Q: What does r²SCAN give for AgGa2S3Cl [Cm]?
A: The mean electron mass is 0.27 electron masses.

Q: What does SevenNet-0 (machine-learned potential) give for orthorhombic calcium cadmium zinc selenide Ca$_{2}$CdZnSe$_{4}$ [Fmm2]?
A: The volume is 31.0 Å³ per atom.

Q: What does r²SCAN give for Rb₄ZrTiP₄ [#23]?
A: The volume is 33.4 Å³ per atom.

Task: estimate the MGGAC result for monoclinic potassium sodium plutonium chloride KNaPuCl$_{6}$ [Cm] (remark: doubtful).
Answer: mean electron mass 6.33 electron masses

Task: estimate the GGA-PBEsol result for tetragonal Al$_{4}$As$_{2}$NP [P$\bar{4}$m2].
Answer: volume 18.3 Å³ per atom

In experiments on K3AlF6 (I41/a), the formation enthalpy is -3326.3 kJ/mol (298 K).
Q: What does LDA give for K3AlF6 [Fm-3m] (started as Fm-3m)?
A: The energy of formation is -3.37 eV per atom.

Task: estimate the r²SCAN result for cubic copper chromium selenide CuCr$_{5}$Se$_{8}$ [F$\bar{4}$3m] (-1.2% (001) biaxial strain).
Answer: density of states within about 0.4 eV of the Fermi level 0.268 states/eV per atom, spin polarisation near the Fermi level 89.13 %, largest spin moment on one atom 3.559 μB, energy relative to the unstrained cell 1.116 meV/atom and mean in-plane stress, positive in tension -0.862 GPa

Q: What does r²SCAN give for CsCl-type cobalt monosilicide [Pm$\bar{3}$m] (↑↓↑↓ spin stacking of (001) planes)?
A: The theoretical band gap is 0.00 eV.

Q: What does SevenNet-0 (machine-learned potential) give for rhombohedral CuMgSSe [R3m]?
A: The elastic constant C44 is 7.26 GPa, the Poisson's ratio (Hill average) is 0.416, the longitudinal speed of sound in a polycrystal is 4.179 km/s, the transverse speed of sound in a polycrystal is 1.586 km/s and the elastic Debye temperature is 190.6 K.

Q: What does revTPSS give for monoclinic Ca$_{2}$GeS$_{4}$ [P2$_{1}$/m] (uniaxial strain ε = +2.4% along [001])?
A: The theoretical smallest direct gap is 2.529 eV.

Q: What does r²SCAN give for BaAl2TiO6 [R3] (R3 order with 67% unlike pairs)?
A: The volume is 13.5 Å³ per atom.

Q: What does GGA-PBEsol give for Pt5Ni2Si2Ge2 [P3m1]?
A: The energy of formation is -0.44 eV per atom.

Task: estimate the HSE result for cubic barium iridium carbide Ba$_{2}$IrC$_{6}$ [Fm$\bar{3}$m].
Answer: density of states within about 0.2 eV of the Fermi level 0.681 states/eV per atom

Task: estimate the GGA-PBEsol result for tetragonal ordered In$_{2.5}$Ga$_{0.5}$Te$_{4}$ [I$\bar{4}$] (uniaxial strain ε = +1.5% along [001]).
Answer: volume 31.9 Å³ per atom

Task: estimate the GGA-PBEsol result for Cd2SnGeBi4 [Ama2].
Answer: energy of formation 0.17 eV per atom

Q: What does r2SCAN-L give for monoclinic GeNi$_{2}$Si$_{3}$Ti$_{3}$ [Cm] (at the lattice parameters of Hf$_{3}$Ni$_{2}$Si$_{3}$Ge)?
A: The density of states within about 0.2 eV of the Fermi level is 0.598 states/eV per atom.